When a near-interface O dangling-bond defect (O bonded to two Hf) with additional H in a-HfO2/monolayer WS2 (1.5 Å deep in a-HfO2, measured from interface 2) is calculated with r2SCAN+rVV10 (remark: one site in one model; a lower structure may be missing; not checked against measurements), the ΔE of passivation with a H2 molecular reference at E_F = E_midgap(1L WS2), negative = exothermic is -1.61 eV.

When an O vacancy with added 2 H near the interface of amorphous Al2O3 on SnO(001) (2.7 Å into the SnO from interface 1) is calculated with r2SCAN+rVV10 (remark: one site in one model; includes a wider rearrangement of the stack; a lower state of another sort isn't counted; the passivant doesn't stay bonded at the defect; not checked against measurements), the defect passivation energy with a reservoir of H2 molecules and a mid-gap Fermi level in SnO (negative for an exothermic reaction) is 0.10 eV.

We ran HISS on C_O-H complex near the a-HfO2/a-InGaZnO4 interface (6.7 Å deep in a-InGaZnO4, measured from interface 1) (remark: one site in one model; includes a wider rearrangement of the stack; an unsure charge correction; the passivant doesn't stay bonded at the defect; a nearby site is lower; a lower state of another sort isn't counted; not checked against measurements) and found that its reaction energy of passivation with H2 as the atomic reservoir, E_F at midgap of amorphous InGaZnO4 (negative if exothermic) is -0.96 eV.

We ran DFT-r2SCAN on substitutional carbon on the oxygen site with additional hydrogen in the vicinity of the amorphous Al2O3/bixbyite In2O3(001) interface (in bixbyite In2O3, 2.5 Å from interface 1) (remark: one site in one model; the defect moves or rebonds away from this site; an unsure charge correction; the passivant doesn't stay bonded at the defect; includes a wider rearrangement of the stack; its depth differs with its charge; not checked against measurements) and found that its energy of the passivation reaction (products minus reactants), with the atomic chemical potential set by H2 molecules and E_F at the centre of the gap of bixbyite In2O3 is -2.17 eV.